DFT results

harmonic transition-state theory on RPBE//rev-vdW-DF2 predicts that the reaction Mo(C6H6)2* → Mo(C6H6)* + C6H6* on Mo(321) (remark: DFT didn't follow the whole path) has a base-10 logarithm of the forward reaction rate constant in s⁻¹ at 200 °C of 8.7, a base-10 logarithm of the forward reaction rate constant in s⁻¹ at 300 °C of 9.2, a base-10 logarithm of the forward reaction rate constant in s⁻¹ at 400 °C of 9.6, a log10 of the reverse rate constant in s⁻¹ at 300 °C, per site at unit coverages of -1.0 and a log10 of the reaction probability per gas-surface collision at 300 °C of 0.0.

harmonic transition-state theory on r²SCAN+rVV10//rev-vdW-DF2 predicts that CHCHCCHO* + O* → CHCHCCO* + OH* on Cu(111) (remark: the same calculation in rev-vdW-DF2 missed its lab check on barriers) has a log10(kf/s⁻¹) at 200 °C, per site at unit coverages of -1.5, a log10(kf/s⁻¹) at 300 °C, per site at unit coverages of 1.1, a log10(kf/s⁻¹) at 400 °C, per site at unit coverages of 2.9 and a log10 of the reverse rate constant in s⁻¹ at 300 °C, per site at unit coverages of -1.6.

harmonic transition-state theory on r²SCAN+rVV10//rev-vdW-DF2 gives the elementary step CH3CHCH* + * → CH3CCH* + H* on Ru(10-15) (remark: the same calculation in rev-vdW-DF2 missed its lab check on barriers) a base-10 logarithm of the forward reaction rate constant in s⁻¹ at 200 °C of 12.2, a base-10 logarithm of the forward reaction rate constant in s⁻¹ at 300 °C of 12.3, a base-10 logarithm of the forward reaction rate constant in s⁻¹ at 400 °C of 12.5 and a log10 of the reverse rate constant in s⁻¹ at 300 °C, per site at unit coverages of 4.6.

harmonic transition-state theory on optB88-vdW//rev-vdW-DF2 gives the reaction Mo(N(CH3)2)2(NH2)* + H* → Mo(N(CH3)2)(NH2)* + HN(CH3)2* on Mo/N-terminated β-Mo2N(001) (remark: the same calculation in rev-vdW-DF2 missed its lab check on barriers; the saddle is only one stage's, and another may be higher; DFT didn't follow the whole path) a log10(kf/s⁻¹) at 200 °C, per site at unit coverages of -4.0, a log10(kf/s⁻¹) at 300 °C, per site at unit coverages of -1.0, a log10(kf/s⁻¹) at 400 °C, per site at unit coverages of 1.1 and a log10 of the reverse rate constant in s⁻¹ at 300 °C, per site at unit coverages of 0.6.

harmonic transition-state theory on rev-vdW-DF2 predicts that Al–ligand bond scission in adsorbed Al(CH3CH(CH2)CH3)3Br yielding surface-bound Al(CH3CH(CH2)CH3)2Br and CH3CH(CH2)CH3 fragments on Al/Sc-terminated Al3Sc(111) (remark: this method missed its lab check on barriers) has a base-10 logarithm of the forward reaction rate constant in s⁻¹ at 200 °C of 5.9, a base-10 logarithm of the forward reaction rate constant in s⁻¹ at 300 °C of 7.1, a base-10 logarithm of the forward reaction rate constant in s⁻¹ at 400 °C of 7.9 and a log10 of the reverse rate constant in s⁻¹ at 300 °C, per site at unit coverages of 1.8.

harmonic transition-state theory on rev-vdW-DF2 gives the reaction SiF3* → SiF2* + F* on Si-terminated Mo3Si(110) (remark: this method missed its lab check on barriers) a base-10 logarithm of the forward reaction rate constant in s⁻¹ at 200 °C of 8.0, a base-10 logarithm of the forward reaction rate constant in s⁻¹ at 300 °C of 8.8, a base-10 logarithm of the forward reaction rate constant in s⁻¹ at 400 °C of 9.4 and a log10 of the reverse rate constant in s⁻¹ at 300 °C, per site at unit coverages of 11.7.

harmonic transition-state theory on RPBE//rev-vdW-DF2 gives *TiF4 + *AlCl3 → *AlCl3F + *TiF3 on Al-terminated Al3Ti(110) a log10(kf/s⁻¹) at 200 °C, per site at unit coverages of 1.8, a log10(kf/s⁻¹) at 300 °C, per site at unit coverages of 3.8, a log10(kf/s⁻¹) at 400 °C, per site at unit coverages of 5.1 and a log10 of the reverse rate constant in s⁻¹ at 300 °C, per site at unit coverages of 11.6.

harmonic transition-state theory on RPBE//rev-vdW-DF2 predicts that Al(CH3)Br* → AlBr* + CH3* on Al-terminated Al3Ta(110) (remark: the saddle has no imaginary mode on a rigid slab) has a base-10 logarithm of the forward reaction rate constant in s⁻¹ at 200 °C of 6.1, a base-10 logarithm of the forward reaction rate constant in s⁻¹ at 300 °C of 7.2 and a base-10 logarithm of the forward reaction rate constant in s⁻¹ at 400 °C of 8.0.

harmonic transition-state theory on optB88-vdW//rev-vdW-DF2 predicts that IrHCl2* + H* → IrCl2* + H2* on Ir(111) (remark: the same calculation in rev-vdW-DF2 missed its lab check on barriers; only an estimate, as no saddle converged) has a log10(kf/s⁻¹) at 200 °C, per site at unit coverages of 1.8, a log10(kf/s⁻¹) at 300 °C, per site at unit coverages of 4.3 and a log10(kf/s⁻¹) at 400 °C, per site at unit coverages of 6.0.

harmonic transition-state theory on r²SCAN+rVV10//rev-vdW-DF2 predicts that the reaction Al(CH3CH(CH2)CH3)* + H* → Al* + CH3CH(CH3)CH3* on Al/Ir-terminated IrAl(110) (remark: the same calculation in rev-vdW-DF2 missed its lab check on barriers) has a log10(kf/s⁻¹) at 200 °C, per site at unit coverages of -7.4, a log10(kf/s⁻¹) at 300 °C, per site at unit coverages of -4.0, a log10(kf/s⁻¹) at 400 °C, per site at unit coverages of -1.5 and a log10 of the reverse rate constant in s⁻¹ at 300 °C, per site at unit coverages of 3.6.

harmonic transition-state theory on RPBE//rev-vdW-DF2 gives CH2NH(ads) → CH2N(ads) + H(ads) on Si-terminated tetragonal WSi2(112) a base-10 logarithm of the forward reaction rate constant in s⁻¹ at 200 °C of -0.5, a base-10 logarithm of the forward reaction rate constant in s⁻¹ at 300 °C of 1.8, a base-10 logarithm of the forward reaction rate constant in s⁻¹ at 400 °C of 3.4, a log10 of the reverse rate constant in s⁻¹ at 300 °C, per site at unit coverages of -0.5 and a log10 of the reaction probability per gas-surface collision at 300 °C of -5.8.

harmonic transition-state theory on RPBE//rev-vdW-DF2 predicts that the reaction Rh(acac)(CO)2* → Rh(CO)2* + acac* on Rh(111) precovered with 10.2 Si per nm² (1.57 nm² cell, acac: acetylacetonate) (remark: may be too fast, as any rise to the separated fragments isn't counted) has a base-10 logarithm of the forward reaction rate constant in s⁻¹ at 200 °C of 10.1, a base-10 logarithm of the forward reaction rate constant in s⁻¹ at 300 °C of 10.7, a base-10 logarithm of the forward reaction rate constant in s⁻¹ at 400 °C of 11.1 and a log10 of the reaction probability per gas-surface collision at 300 °C of 0.0.

harmonic transition-state theory on r²SCAN+rVV10//rev-vdW-DF2 gives Ta(HBr)NBr3* → TaNBr3* + HBr* on TaN(10-11) (ε phase, N-term.) (remark: the same calculation in rev-vdW-DF2 missed its lab check on barriers; the saddle has no imaginary mode on a rigid slab) a base-10 logarithm of the forward reaction rate constant in s⁻¹ at 200 °C of 5.8, a base-10 logarithm of the forward reaction rate constant in s⁻¹ at 300 °C of 7.0, a base-10 logarithm of the forward reaction rate constant in s⁻¹ at 400 °C of 7.9 and a log10 of the reverse rate constant in s⁻¹ at 300 °C, per site at unit coverages of -1.6.

harmonic transition-state theory on RPBE//rev-vdW-DF2 predicts that the breakup of surface-bound CH2NH2 into an adsorbed CH2NH fragment and one hydrogen adatom on the scandium/silicon-terminated (010) face of ScSi (c the shortest axis, b the longest) has a base-10 logarithm of the forward reaction rate constant in s⁻¹ at 200 °C of 2.7, a base-10 logarithm of the forward reaction rate constant in s⁻¹ at 300 °C of 4.5, a base-10 logarithm of the forward reaction rate constant in s⁻¹ at 400 °C of 5.7 and a log10 of the reverse rate constant in s⁻¹ at 300 °C, per site at unit coverages of 2.9.

harmonic transition-state theory on rev-vdW-DF2 predicts that the surface reaction Si2H6(ads) + F(ads) → SiH3SiH2(ads) + HF(ads) on Si-terminated hexagonal MoSi2(10-11) (remark: this method missed its lab check on barriers) has a log10(kf/s⁻¹) at 200 °C, per site at unit coverages of -4.2, a log10(kf/s⁻¹) at 300 °C, per site at unit coverages of -1.4 and a log10(kf/s⁻¹) at 400 °C, per site at unit coverages of 0.6.

harmonic transition-state theory on optB88-vdW//rev-vdW-DF2 predicts that Ti(NH3)Cl(ad) → Ti(HCl)(NH2)(ad) on TiN(100) (N/Ti-terminated) (remark: the same calculation in rev-vdW-DF2 missed its lab check on barriers) has a base-10 logarithm of the forward reaction rate constant in s⁻¹ at 200 °C of -5.1, a base-10 logarithm of the forward reaction rate constant in s⁻¹ at 300 °C of -1.9, a base-10 logarithm of the forward reaction rate constant in s⁻¹ at 400 °C of 0.4 and a log10(k_−1/s⁻¹), reverse step, T = 300 °C of 10.1.